Calculated properties

[PBEsol] m-hafnia, (010)-oriented surface, film thickness 7.7 Å: mean distance to the nearest neighbour = 2.001 Å, distance between the film's outermost nuclei = 6.721 Å, shortest distance between two atoms = 1.906 Å
[LDA] monoclinic Co3Al8 [C2/m], (100)-oriented surface, film thickness 12.1 Å: mean distance to the nearest neighbour = 2.406 Å, distance between the film's outermost nuclei = 11.05 Å, shortest distance between two atoms = 2.376 Å
[PBE] monoclinic YScIn2N4 [C2/m], (010)-oriented surface, film thickness 8.4 Å: mean distance to the nearest neighbour = 2.233 Å, distance between the film's outermost nuclei = 6.741 Å, shortest distance between two atoms = 2.109 Å
[r2SCAN] hexagonal ordered Hf0.25Ti0.75 [P63/mmc], (0001)-oriented surface, film thickness 9.3 Å: mean distance to the nearest neighbour = 2.788 Å, distance between the film's outermost nuclei = 6.947 Å, shortest distance between two atoms = 2.767 Å
[rev-vdW-DF2] rhombohedral SnZnS2 [R3m], atomically thin sheet, number of layers: 1: mean distance to the nearest neighbour = 2.439 Å, height between the outermost atoms = 4.790 Å, lattice constant a = 3.840 Å
[PBE] monoclinic ordered Hf0.5Ti0.5S2 [Pc], (010)-oriented surface, film thickness 6.2 Å: mean distance to the nearest neighbour = 2.357 Å, distance between the film's outermost nuclei = 5.514 Å, shortest distance between two atoms = 2.246 Å
[PBE] WTa3O8 [Cmmm], (010) surface, 10.6 Å film: mean distance to the nearest neighbour = 1.987 Å, distance between the film's outermost nuclei = 9.909 Å, shortest distance between two atoms = 1.894 Å
[PBEsol] tetragonal InAl2P3 [I-4m2], (100)-oriented surface, film thickness 7.9 Å: mean distance to the nearest neighbour = 2.377 Å, distance between the film's outermost nuclei = 6.462 Å, shortest distance between two atoms = 2.333 Å
[PBE] trigonal Li2ZnSi3 [P3m1], (11-20)-oriented surface, film thickness 4.1 Å: mean distance to the nearest neighbour = 2.436 Å, distance between the film's outermost nuclei = 2.736 Å, shortest distance between two atoms = 2.329 Å
[PBEsol] SrZn2Sb2 [P-3m1], (10-11) surface, 13.8 Å film: mean distance to the nearest neighbour = 2.769 Å, distance between the film's outermost nuclei = 13.67 Å, shortest distance between two atoms = 2.571 Å
[PBE] L12 PdPt3, (111)-oriented surface, film thickness 4.6 Å: mean distance to the nearest neighbour = 2.768 Å, distance between the film's outermost nuclei = 2.584 Å, shortest distance between two atoms = 2.755 Å
[PBE+D3(BJ)] monoclinic ordered MoS0.25Te1.75 [Pm], atomically thin sheet, 2-layer: mean distance to the nearest neighbour = 2.664 Å, height between the outermost atoms = 23.71 Å, mean spacing of the layers = 13.23 Å